electron-induced loss of a singly charged chlorine cation from gas-phase RuHCl2 leaving neutral RuHCl and 2 free electrons; PBE0-D3(BJ)//ωB97X-D3(BJ) (remark: not checked against measurements; a ground state's spin is unsure); thermochemical threshold at 0 K 16.86 eV
the gas-phase dissociative electron attachment e⁻ + P(NMe2)3 → P(NMe2)2⁻ + NMe2; r²SCAN-D4//ωB97X-D3(BJ) (remark: not checked against measurements); thermochemical threshold at 0 K 2.11 eV
gas-phase dissociative electron attachment e⁻ + Ta(NtBu)H → TaH + NtBu⁻; PBE0-D3(BJ)//ωB97X-D3(BJ) (remark: not checked against measurements; a ground state's spin is unsure; lacks the spin-orbit correction); thermochemical threshold at 0 K 6.03 eV
the gas-phase dissociative ionization e⁻ + LaS → La⁺ + S + 2 e⁻; ωB97M-V//ωB97X-D3(BJ) (remark: not checked against measurements; an atom's spin-orbit lowering may be too small); thermochemical threshold at 0 K 11.11 eV
the gas-phase dissociative ionization e⁻ + RuO2H → Ru(O)H + O⁺ + 2 e⁻; PBE0-D3(BJ)//ωB97X-D3(BJ) (remark: not checked against measurements); thermochemical threshold at 0 K 18.72 eV
electron-attachment-induced fragmentation of vapor-phase SnH3Br into SnH2Br⁻ and neutral H; ωB97M-V//ωB97X-D3(BJ) (remark: not checked against measurements); thermochemical threshold at 0 K 0.52 eV
electron-induced loss of a singly charged fluorine cation from gas-phase MoF(NH2) leaving neutral Mo(NH2) and 2 free electrons; PBE0-D3(BJ)//ωB97X-D3(BJ) (remark: not checked against measurements; a structure keeps a stray imaginary mode); thermochemical threshold at 0 K 22.89 eV
dissociative ionization of gaseous SnF by electron impact to give Sn + F⁺ + 2 e⁻; ωB97M-V//ωB97X-D3(BJ) (remark: not checked against measurements; an atom's spin-orbit lowering may be too small); thermochemical threshold at 0 K 22.36 eV
dissociative (e,2e) ionization of gas-phase Rh(NH2) to Rh⁺ and neutral NH2; ωB97M-V//ωB97X-D3(BJ) (remark: not checked against measurements; an atom's spin-orbit lowering may be too small); thermochemical threshold at 0 K 9.84 eV
gas-phase dissociative electron attachment e⁻ + Al(acac)3 → Al(acac)2 + acac⁻, acac: acetylacetonato; B2GP-PLYP-D3(BJ)//ωB97X-D3(BJ) (remark: not checked against measurements); thermochemical threshold at 0 K 1.90 eV
electron-induced loss of a singly charged bromine cation from gas-phase LaCl2Br leaving neutral LaCl2 and 2 free electrons; CCSD(T)//ωB97X-D3(BJ) (remark: not checked against measurements); thermochemical threshold at 0 K 16.32 eV
the gas-phase dissociative ionization e⁻ + CoCl2(NH2) → CoCl(NH2) + Cl⁺ + 2 e⁻; CCSD(T)//ωB97X-D3(BJ) (remark: not checked against measurements); thermochemical threshold at 0 K 15.15 eV
gas-phase dissociative ionization e⁻ + ZnCp → Zn + Cp⁺ + 2 e⁻; B2GP-PLYP-D3(BJ)//ωB97X-D3(BJ) (remark: not checked against measurements); thermochemical threshold at 0 K 8.92 eV
electron-induced dipolar dissociation (DD) of an isolated Ti(OH) molecule into Ti⁺ and [OH]⁻; B2GP-PLYP-D3(BJ)//ωB97X-D3(BJ) (remark: not checked against measurements; a ground state's spin is unsure); thermochemical threshold at 0 K 9.43 eV
gas-phase dissociative electron attachment e⁻ + InH3(OMe2) → InH3⁻ + Me2O; r²SCAN-D4//ωB97X-D3(BJ) (remark: not checked against measurements); thermochemical threshold at 0 K -0.08 eV
gas-phase LaCl3⁺ production via e⁻ + LaCl3(OH2) → LaCl3⁺ + H2O + 2e⁻; ωB97M-V//ωB97X-D3(BJ) (remark: not checked against measurements); thermochemical threshold at 0 K 11.13 eV
gas-phase ion-pair formation e⁻ + B(iPr)Cl2 → BCl2⁻ + iPr⁺ + e⁻; B2GP-PLYP-D3(BJ)//ωB97X-D3(BJ) (remark: not checked against measurements); thermochemical threshold at 0 K 10.26 eV
gas-phase dissociative ionization e⁻ + ZrCl3(SMe) → ZrCl3⁺ + SMe + 2 e⁻; CCSD(T)//ωB97X-D3(BJ) (remark: not checked against measurements); thermochemical threshold at 0 K 11.49 eV
gas-phase dissociative electron attachment e⁻ + EtPO3H2 → CH2P(O)(OH)2⁻ + CH3, parent molecule: ethylphosphonic acid; B2GP-PLYP-D3(BJ)//ωB97X-D3(BJ) (remark: not checked against measurements); thermochemical threshold at 0 K 1.98 eV
the gas-phase dissociative ionization e⁻ + CBr2I → CBr2⁺ + I + 2 e⁻; B2GP-PLYP-D3(BJ)//ωB97X-D3(BJ) (remark: not checked against measurements); thermochemical threshold at 0 K 10.47 eV
gas-phase dissociative electron attachment e⁻ + MoCp2Br → MoCpBr⁻ + Cp; B2GP-PLYP-D3(BJ)//ωB97X-D3(BJ) (remark: not checked against measurements); thermochemical threshold at 0 K 2.88 eV
the gas-phase ion-pair formation e⁻ + GeH3(SiMe3) → GeH3⁻ + SiMe3⁺ + e⁻; PBE0-D3(BJ)//ωB97X-D3(BJ) (remark: not checked against measurements); thermochemical threshold at 0 K 7.83 eV
gas-phase dissociative electron attachment e⁻ + Zn(allyl)Me → ZnMe⁻ + allyl; B2GP-PLYP-D3(BJ)//ωB97X-D3(BJ) (remark: not checked against measurements); thermochemical threshold at 0 K 1.67 eV
the gas-phase ion-pair formation e⁻ + CFBrI2 → CBrI2⁺ + F⁻ + e⁻; PBE0-D3(BJ)//ωB97X-D3(BJ) (remark: not checked against measurements); thermochemical threshold at 0 K 8.51 eV